[DFT (PBEsol)] Cd2LaS3 (space group P-3m1): density of states within about 0.2 eV of the Fermi level = 0.390 states/eV per atom, shear modulus (Hill average) = 27.16 GPa, Young's modulus (Hill average) = 71.60 GPa, elastic constant C11 = 93.47 GPa, elastic constant C12 = 43.12 GPa, elastic constant C13 = 52.08 GPa
[r2SCAN meta-GGA] Ti2SiGe (space group P2/m): density of states within about 0.2 eV of the Fermi level = 0.524 states/eV per atom, mean Fermi velocity = 3.632 10⁵ m/s
[DFT-LDA] YNiSi2 (space group Amm2): density of states within about 0.2 eV of the Fermi level = 0.507 states/eV per atom, mean Fermi velocity = 3.500 10⁵ m/s
[HSE06 hybrid DFT] NbCoNiAl (space group F-43m): density of states within about 0.2 eV of the Fermi level = 0.397 states/eV per atom, spin polarisation near the Fermi level = -4.43 %, largest spin moment on one atom = 1.807 μB
[DFT (PBEsol)] Nb4AlC2As (space group P-6m2): density of states within about 0.2 eV of the Fermi level = 0.378 states/eV per atom, shear modulus (Hill average) = 123.1 GPa, Young's modulus (Hill average) = 305.4 GPa, elastic constant C11 = 335.2 GPa, elastic constant C12 = 95.64 GPa, elastic constant C13 = 149.9 GPa
[optPBE-vdW] RuRh3 (space group I4/mmm): density of states within about 0.2 eV of the Fermi level = 1.304 states/eV per atom, mean Fermi velocity = 4.602 10⁵ m/s
[OFR2] VTaCSe2 (space group P3m1), biaxially strained by -0.75% in the (11-20) plane: density of states within about 0.2 eV of the Fermi level = 0.227 states/eV per atom
[GAM] Hf5W (space group P4/mmm): density of states within about 0.2 eV of the Fermi level = 1.516 states/eV per atom, shear modulus (Hill average) = 54.57 GPa, Young's modulus (Hill average) = 142.3 GPa, elastic constant C11 = 192.1 GPa, elastic constant C12 = 78.62 GPa, elastic constant C13 = 104.6 GPa
[DFT-LDA] AuCu2Zn (space group P4/mmm): density of states within about 0.2 eV of the Fermi level = 0.306 states/eV per atom, mean Fermi velocity = 9.897 10⁵ m/s
[DFT-LDA] CuGaAl (space group P4/nmm): density of states within about 0.2 eV of the Fermi level = 0.274 states/eV per atom
[GAM] TaRu5Si4 (space group P4/mmm), biaxially strained by +0.75% in the (110) plane: density of states within about 0.2 eV of the Fermi level = 0.379 states/eV per atom, mean in-plane stress, positive in tension = 3.525 GPa
[optB86b-vdW] NbCu5 (space group F-43m), at 6 gigapascals: density of states within about 0.2 eV of the Fermi level = 0.496 states/eV per atom
[WC] AgZrZn2 (space group P4/mmm): density of states within about 0.2 eV of the Fermi level = 0.560 states/eV per atom, mean Fermi velocity = 5.747 10⁵ m/s
[r2SCAN meta-GGA] ZrAgGa2 (space group P4/mmm), at 4.5 gigapascals: density of states within about 0.2 eV of the Fermi level = 0.322 states/eV per atom, mean Fermi velocity = 6.891 10⁵ m/s
[r2SCAN-L] ZrTiZn (space group P4/mmm): density of states within about 0.2 eV of the Fermi level = 1.029 states/eV per atom
[optB86b-vdW] Hf2ZnN (space group R-3m), (0001)-plane biaxial strain: +2.4%, cell clamped out of plane: density of states within about 0.2 eV of the Fermi level = 0.397 states/eV per atom, energy relative to the unstrained cell = 18.65 meV/atom, mean in-plane stress, positive in tension = 7.838 GPa
[r2SCAN+rVV10] titanium sesquisulfide (space group R-3m): density of states within about 0.2 eV of the Fermi level = 0.435 states/eV per atom
[HSE06 hybrid DFT] LuCuIn3 (space group I4mm): density of states within about 0.2 eV of the Fermi level = 0.192 states/eV per atom
[WC] TiRh3 (space group Pm-3m), +1.5% uniaxial strain along [001]: density of states within about 0.2 eV of the Fermi level = 0.942 states/eV per atom, mean Fermi velocity = 3.999 10⁵ m/s
[HISS] Nb3Se2Te4 (space group P3m1), at 2 gigapascals: density of states within about 0.2 eV of the Fermi level = 0.786 states/eV per atom
[DFT-LDA] LaTiPt2Zn (space group I-4m2), biaxially strained by +2.25% in the (100) plane: density of states within about 0.2 eV of the Fermi level = 1.034 states/eV per atom
[r2SCAN meta-GGA] Ti2ZrZn (space group P4mm): density of states within about 0.2 eV of the Fermi level = 1.016 states/eV per atom, mean Fermi velocity = 2.614 10⁵ m/s, Drude plasma energy (mean over directions) = 3.830 eV, Drude plasma energy (in the basal plane) = 4.082 eV, Drude plasma energy (along c) = 3.270 eV, resistivity times mean free path, ρλ (mean over directions) = 11.20 10⁻¹⁶ Ω m²
[r2SCAN meta-GGA] PdCo8 (space group I4/mmm): density of states within about 0.2 eV of the Fermi level = 0.722 states/eV per atom, spin polarisation near the Fermi level = -64.15 %, largest spin moment on one atom = 1.976 μB
[r2SCAN+rVV10] Hf3TiC4 (space group Cmmm): density of states within about 0.2 eV of the Fermi level = 0.123 states/eV per atom